Computed values

Within r²SCAN on r²SCAN+rVV10 geometries, one N2 molecule in OSG (SiCOH) with one methyl group per Si atom (modeled as Si₂₂C₂₂O₃₃H₆₆) (lowest-energy interstitial site of one cell, centre 2.16 Å from the nearest pristine host atom, shortest contact with the host N···H 2.58 Å) (remark: not checked against measurements; the glass is a bond-switching model) is found to have an insertion energy (from the gas phase, negative when bound) of 0.04 eV.
Within RPBE on r²SCAN geometries, an indium dopant on a nickel site in NiAl in Pm3̄m (element-rich limits at μi = μi(pure element) or where a vacancy formation energy reaches zero, other compounds neglected) (remark: not checked against measurements) is found to have an In impurity formation energy in the Ni-rich limit, referenced to bulk In of 3.14 eV and an In impurity formation energy in the Al-rich limit, referenced to bulk In of 2.10 eV.
A magnesium dopant on a titanium site in TiSi₂ in Fddd was studied in PBEsol on r²SCAN geometries (remark: not checked against measurements), where its E_sol(Mg), μ_Mg = E_bulk(Mg), μ_Ti = E_bulk(Ti) equals 3.07 eV.
F bound to the Al vacancy in RuAl in Pm3̄m (F coordinated by 2 Al and 2 Ru, one Ru displaced from its site onto the Al sublattice, vacancy formation energy included, F referenced to F₂ gas and removed Al to elemental Al) was studied in RPBE on rescaled r²SCAN geometries (remark: not checked against measurements), where its energy of solution ΔE_sol (ZPE not included) equals 1.90 eV and its ZPE-corrected solution energy (ZPE from r2SCAN) equals 1.91 eV.
Within rev-vdW-DF2 on r²SCAN+rVV10 geometries, one H2O molecule in Ta₂O₅ in non-crystalline form (lowest-energy interstitial site of one cell, centre 2.3 Å from the nearest pristine host atom, shortest contact with the host H···O 1.75 Å) (remark: not checked against measurements; a learned potential made the glass; for the intact gas, which may also react with the glass) is found to have an insertion energy (from the gas phase, negative when bound) of -0.97 eV.
an extra Co atom in amorphous Si3N4 (charge 0, mean over cells' lowest sites) was studied in PBEsol on r²SCAN geometries (remark: not checked against measurements; a learned potential made the glass; the guest binds to a flaw of the glass in some cells; this method may prefer other sites), where its solution energy relative to bulk Co equals 1.69 eV and its solution energy relative to a free Co atom equals -4.13 eV.
Within RPBE, O at a vacancy trap site in Co in P6₃/mmc (ferromagnetic, O with 5 Co neighbors, vacancy formation included, O referenced to gas-phase O₂) (remark: not checked against measurements) is found to have an energy of solution ΔE_sol (ZPE not included) of 1.00 eV and a ZPE-corrected solution energy of 1.02 eV.
Within PBEsol on r²SCAN geometries, a silver dopant on a silicon site in MoSi₂ in I4/mmm (element-rich limits at μi = μi(pure element) or where a vacancy formation energy reaches zero, other compounds neglected) (remark: not checked against measurements; may not be converged with the cell's size) is found to have an Ag impurity formation energy in the Mo-rich limit, referenced to bulk Ag of 1.97 eV and an Ag impurity formation energy in the Si-rich limit, referenced to bulk Ag of 2.87 eV.
Within rev-vdW-DF2 on r²SCAN+rVV10 geometries, one triplet O2 molecule in glassy phosphosilicate network of composition Si₃₂P₄O₇₄ with 0.125 P atoms per Si (most favorable site in one cell, center to nearest glass atom 3.09 Å before insertion, shortest contact after insertion 3.09 Å for O–O) (remark: not checked against measurements; the glass is a bond-switching model; the search can miss sites where the gas takes an electron or reacts) is found to have an insertion energy (from the gas phase, negative when bound) of -0.26 eV.
A tin dopant on a titanium site in TiAl₃ in I4/mmm (element-rich limits at μi = μi(pure element) or where a vacancy formation energy reaches zero, other compounds neglected) was studied in optB86b-vdW on r²SCAN geometries (remark: not checked against measurements), where its Sn impurity formation energy in the Ti-rich limit, referenced to bulk Sn equals 3.09 eV and its Sn impurity formation energy in the Al-rich limit, referenced to bulk Sn equals 1.48 eV.
Within PBEsol on r²SCAN geometries, a ruthenium interstitial in TaN in P6̄m2 (remark: not checked against measurements) is found to have a solution energy of Ru relative to bulk Ru of 11.42 eV.
Within PBE0-D3(BJ) on r²SCAN+rVV10 geometries, one He atom in bond-switch-generated a-SiO₂ of normal density (lowest-energy interstitial site of one cell, centre 3.1 Å from the nearest pristine host atom, shortest contact with the host He···O 3.11 Å) (remark: not checked against measurements; the glass is a bond-switching model) is found to have an insertion energy (from the gas phase, negative when bound) of -0.06 eV.
A chlorine interstitial in Al₃Sc in Pm3̄m (ground-state configuration, 4 Al and 2 Sc around Cl, matrix Al forced out of lattice positions, Cl supplied by HCl with loss of H₂) was studied in r2SCAN (remark: not checked against measurements), where its energy of solution ΔE_sol (ZPE not included) equals 4.32 eV and its ZPE-corrected solution energy equals 4.31 eV.
Within optB86b-vdW on r²SCAN geometries, a silver dopant on a nitrogen site in MoN in Pnma (element-rich limits at μi = μi(pure element) or where a vacancy formation energy reaches zero, other compounds neglected) (remark: not checked against measurements; the perfect host can distort, which makes this less sure) is found to have an Ag impurity formation energy in the Mo-rich limit, referenced to bulk Ag of 6.33 eV and an Ag impurity formation energy in the N-rich limit, referenced to bulk Ag of 7.41 eV.
A chlorine interstitial in TiN in Fm3̄m (lowest-energy site, Cl kicks out N and occupies its site, Cl coordinated by 6 Ti and 6 N, host N displaced off-lattice, Cl referenced to gas-phase Cl₂) was studied in r2SCAN (remark: not checked against measurements; the small cell strains the interstitial, raising its energy), where its energy of solution ΔE_sol (ZPE not included) equals 8.44 eV and its ZPE-corrected solution energy equals 8.49 eV.
Within HSE06 on r²SCAN geometries, an interstitial Al atom in normal-density a-SiO₂ generated by bond switching (+1 charge state, Fermi level at the middle of the gap, averaged over supercells using the most stable site in each) (remark: not checked against measurements; the glass is a bond-switching model) is found to have a solution energy relative to a free Al atom of -2.52 eV.
Within PBEsol on r²SCAN geometries, Al on Re's site in Re in P63/mmc (remark: not checked against measurements) is found to have a solution energy of Al relative to bulk Al of 0.03 eV.
One He atom in SiOCN (amorphous, 11 at% H, model formula Si₄₀O₄₀N₁₈C₁₀H₁₄) (lowest-energy interstitial site of one cell, centre 2.85 Å from the nearest pristine host atom, shortest contact with the host He···H 2.84 Å) was studied in rev-vdW-DF2 on r²SCAN+rVV10 geometries (remark: not checked against measurements; the glass is a bond-switching model), where its insertion energy (from the gas phase, negative when bound) equals -0.06 eV.
Within r2SCAN, a titanium interstitial in WSi₂ in I4/mmm (remark: not checked against measurements; may not be converged with the cell's size) is found to have a solution energy of Ti relative to bulk Ti of 6.62 eV.
Zn interstitial in hydrogenated amorphous silicon carbonitride (a-SiCN:H, 39 at.% H) (+1 charge state, Fermi level at the middle of the gap, averaged over supercells using the most stable site in each) was studied in PBEsol on r²SCAN geometries (remark: not checked against measurements; the glass is a bond-switching model), where its solution energy relative to bulk Zn equals 2.28 eV and its solution energy relative to a free Zn atom equals 0.70 eV.
Ge interstitial in hydrogenated amorphous silicon carbonitride (a-SiCN:H, 39 at.% H) (+1 charge state, Fermi level at the middle of the gap, averaged over supercells using the most stable site in each) was studied in PBEsol on r²SCAN geometries (remark: not checked against measurements; the glass is a bond-switching model), where its solution energy relative to bulk Ge equals 2.46 eV and its solution energy relative to a free Ge atom equals -1.69 eV.
Within optB86b-vdW on r²SCAN geometries, a cobalt dopant on a zirconium site in ZrB₂ in P6/mmm (element-rich limits at μi = μi(pure element) or where a vacancy formation energy reaches zero, other compounds neglected) (remark: not checked against measurements; may not be converged with the cell's size) is found to have a Co impurity formation energy in the Zr-rich limit, referenced to bulk Co of 4.73 eV and a Co impurity formation energy in the B-rich limit, referenced to bulk Co of 1.58 eV.
Within PBEsol on r²SCAN geometries, amorphous HfAl₂O₅ with one added Mo atom (+3 charge state, Fermi level at the middle of the gap, averaged over supercells using the most stable site in each) (remark: not checked against measurements; a learned potential made the glass; the glass settled further in some cells) is found to have a solution energy relative to bulk Mo of 2.67 eV and a solution energy relative to a free Mo atom of -4.45 eV.
Within DD-PBE0 on r²SCAN geometries, an extra Zn atom in borosilicate glass with four B to 15 Si (charge +1, Fermi level at mid-gap, mean over cells' lowest sites) (remark: not checked against measurements; the glass is a bond-switching model) is found to have a solution energy relative to a free Zn atom of 0.13 eV.
Within DD-PBE0 on r²SCAN geometries, amorphous GeSe₂ with one added Mo atom (+2 charge state, Fermi level at the middle of the gap, averaged over supercells using the most stable site in each) (remark: not checked against measurements; a learned potential made the glass; the guest binds to a flaw of the glass in some cells; the glass settled further in some cells) is found to have a solution energy relative to a free Mo atom of -4.54 eV.
Within rev-vdW-DF2 on r²SCAN+rVV10 geometries, one NO molecule in amorphous hydrogenated carbon (a-C:H) containing 36 at.% hydrogen (C₉₆H₅₄ model) (lowest-energy interstitial site of one cell, centre 2.64 Å from the nearest pristine host atom, shortest contact with the host N···H 2.37 Å) (remark: not checked against measurements; the glass is a bond-switching model; the search can miss sites where the gas takes an electron or reacts) is found to have an insertion energy (from the gas phase, negative when bound) of -0.37 eV.
an extra Al atom in amorphous Na2Si2O5 (charge +3, Fermi level at mid-gap, mean over cells' lowest sites) was studied in r2SCAN (remark: not checked against measurements; a learned potential made the glass), where its solution energy relative to bulk Al equals -3.51 eV and its solution energy relative to a free Al atom equals -7.10 eV.
an extra Sn atom in organosilicate glass (SiCOH) with CH2 as a quarter of its bridges (charge +2, Fermi level at mid-gap, mean over cells' lowest sites) was studied in HSE06 on r²SCAN geometries (remark: not checked against measurements; the glass is a bond-switching model), where its solution energy relative to a free Sn atom equals 0.82 eV.
One Cl2 molecule in BPSG with an atomic ratio B:P:Si = 3:2:14 (modeled as Si₂₈B₆P₄O₇₅) (lowest-energy interstitial site of one cell, centre 2.87 Å from the nearest pristine host atom, shortest contact with the host Cl···O 2.40 Å) was studied in r²SCAN+rVV10 (remark: not checked against measurements; the glass is a bond-switching model), where its insertion energy (from the gas phase, negative when bound) equals -0.36 eV and its zero-point energy (ZPE) contribution to the energy of solution equals 0.04 eV.
One Ar atom in Al₂SiO₅ in non-crystalline form (lowest-energy interstitial site of one cell, centre 2.91 Å from the nearest pristine host atom, shortest contact with the host Ar···O 3.00 Å) was studied in PBE0-D3(BJ) on r²SCAN+rVV10 geometries (remark: not checked against measurements; a learned potential made the glass; bonds of the glass change), where its insertion energy (from the gas phase, negative when bound) equals -0.18 eV.
Within HSE06 on r²SCAN geometries, indium interstitial in amorphous hydrogenated silicon, 10 at.% hydrogen (+1 charge state, Fermi level at the middle of the gap, averaged over supercells using the most stable site in each) (remark: not checked against measurements; a learned potential made the glass) is found to have a solution energy relative to a free In atom of -2.42 eV.
Within RPBE on r²SCAN geometries, a molybdenum dopant on a silicon site in NiSi in Pnma (element-rich limits at μi = μi(pure element) or where a vacancy formation energy reaches zero, other compounds neglected) (remark: not checked against measurements) is found to have a Mo impurity formation energy in the Ni-rich limit, referenced to bulk Mo of 1.78 eV and a Mo impurity formation energy in the Si-rich limit, referenced to bulk Mo of 2.71 eV.